DFT results

## HfZr2 in P6/mmm, (21-30) surface
r2SCAN results
surface energy: 2.06 J/m²

## Be8PbSn7As12P4 in P1, triclinic, (2-10) surface
r2SCAN results
surface energy: 0.86 J/m²

## Sm4Mg3Al in R-3m, rhombohedral, (10-14) surface
r2SCAN results
surface energy: 1.06 J/m²

## YRu2O6 in P-31m, trigonal, (11-22) surface
r2SCAN results
surface energy: 1.27 J/m²

## InAlSe2 in I4/mcm, (110) surface
r2SCAN+rVV10 results
surface energy: 0.24 J/m²

## Sc3InS6 in R3, rhombohedral, (0001) surface
r2SCAN results
surface energy: 0.32 J/m²

## Ti4AlGe7 in I-4m2, (116) surface
PBEsol results
surface energy: 1.41 J/m²

## Na2InAlTe4 in I-4, tetragonal, (110) surface
r2SCAN+rVV10 results
surface energy: 0.41 J/m²